crystal & symmetry & experiment & functional & result \\
\hline
Au2Ba5NPd & Cmc21 & - & DFT (r2SCAN) & shortest Ba–N distance 2.41 angstrom; shortest Ba–Pd distance 3.16 angstrom; shortest Ba–Au distance 3.27 angstrom \\
Ga2Te3 & C2/m & Ga2Te3 (F-43m): band gap = 1.1 eV (298 K) & DFT (r2SCAN) & r2SCAN band gap without spin-orbit coupling 0.40 eV \\
CuGa4Ir3 & I4/mmm & - & DFT (r2SCAN) & N_5d(EF) of Ir in states/(eV·Ir atom) 0.25; N_3d(EF) of Cu in states/(eV·Cu atom) 0.098; N_4s(EF) of Ga in states/(eV·Ga atom) 0.028; N_4p(EF) of Ga in states/(eV·Ga atom) 0.11 \\
AlCo2Y6 & Immm & - & DFT (r2SCAN) & resistivity–mean free path product along the worst axis 57.0 ×10⁻¹⁶ Ω m²; transport spin polarization 21 % \\
Ce2Cl2F2Se & R-3m & - & r²SCAN+rVV10 shifted to the HSE06 gap & direct optical absorption onset E_onset at 1 μm⁻¹ 3.65 eV; calculated onset energy in excess of the band gap Eg 0.00 eV; direct optical absorption onset E_onset at 10 μm⁻¹ 5.58 eV; α_direct at λ = 589 nm 0.00 per μm; ideal solar conversion efficiency of a 0.5 micron thick PV cell without phonon-assisted absorption 0.5 % \\
GeSc2Te4 & C2/m & - & r²SCAN+rVV10 shifted to the HSE06 gap & RI (λ = 589 nm, ⊥ ab plane) 4.51; RI at 589 nm (along a) 5.50; real part of the refractive index for E ∥ b at 589 nm 5.75 \\
As5La4Mn2 & P-3m1 & - & hybrid DFT (HSE06) & calculated energy gap 0.00 eV \\
La4Mg3Y & P4/mmm & - & DFT (r2SCAN) & resistivity–mean free path product along the worst axis 156 ×10⁻¹⁶ Ω m² \\